- S adatom on bare RuAl(110): transition-state theory on r2SCAN+rVV10 with rev-vdW-DF2's prefactor (remark: this method missed its lab check on barriers; the program warned about an electronic state; the slab's magnetism may be an artefact) hopping rate per path in the easiest direction at 25 °C 2.0 s⁻¹, hopping rate per path in the easiest direction at 100 °C 590 s⁻¹, hopping rate per path in the easiest direction at 250 °C 390000 s⁻¹, hopping rate per path in the easiest direction at 400 °C 1.4e+07 s⁻¹
- c-indium(III) oxide, Si substitutional on O, charge state +4, Si relaxed off-center, resembling an interstitial–vacancy pair: DFT (r2SCAN) distance r(Si–O) to the nearest O (counting atoms neighbouring Si or its initial position) 1.61 Å, k_stretch(Si–O) for the O closest to Si among those adjacent to it or to its initial site 27.6 eV/Å², interatomic distance from Si to its 2nd nearest O among the neighbours of Si and of its original site 1.62 Å, Si–O stretching force constant for the 2nd nearest O atom among the neighbors of Si and of its initial site 25.5 eV/Å², silicon–oxygen separation (3rd closest O atom neighbouring Si or its initial position) 1.64 Å, longitudinal spring constant between silicon and its 3rd nearest oxygen atom among the neighbors of its relaxed and initial positions 23.5 eV/Å²
- Sn diffusion along the [1-210] symmetric tilt boundary with a (10-12) boundary plane in hcp Ru: DFT (r2SCAN) (remark: this method missed its lab check) E_m of the substitutional Sn–Ru vacancy pair along [1-210] 2.72 eV, E_m of the substitutional Sn–Ru vacancy pair along [10-1-1] 3.24 eV
- cuprite (copper(I) oxide), Mg substitutional on Cu, N↑ − N↓ equivalent to 1 μB at q = 0 and 0 μB at q = -1, higher-lying local minimum at q = 0: HISS mass-weighted atomic displacement between the relaxed 0 and -1 charge states 3.18 amu^½ Å, largest atomic displacement between the 0 and -1 charge states 0.25 Å
- NaCl-type Al0.67Sc0.33N with silicon substituting for 4.17% of the cations and carbon for 4.17% of the anions, fully relaxed, single Al30Sc16Si2C2N46 SQS: DFT (r2SCAN) (remark: not checked against measurements) lattice parameter a 4.221 Å
- gas-phase reaction of CpNi(allyl) with SiCl4 to give CpNiCl and SiCl3CH2CHCH2: CCSD(T)//ωB97X-D3(BJ) (remark: not checked against measurements; a large T1 diagnostic) ΔH of reaction at 298 K 50.1 kJ/mol
- gas-phase formation of Ti(CH3O)3Br and HBr from Ti(CH3O)2Br2 and CH3OH by protonolysis: ωB97M-V//ωB97X-D3(BJ) transmission coefficient κ (Eckart tunneling, highest TS, 100 °C) 1, transmission coefficient κ (Eckart tunneling, highest TS, 200 °C) 1, transmission coefficient κ (Eckart tunneling, highest TS, 300 °C) 1, transmission coefficient κ (Eckart tunneling, highest TS, 400 °C) 1
- first transition state in the aqueous cleavage of the Si-O bond of SiH3-OH by acid hydrolysis with H3O⁺, 3 further explicit waters, etchant at 1 mol/L, associative path; at this point: Si-O forms and H transfer: B3LYP-D4/C-PCM Si(central)–O(leaving) bond length 1.725 Å, modulus of the imaginary frequency ω_i 460 1/cm, forming Si–O bond distance 2.539 Å, entering group–reaction centre–leaving group angle 179 °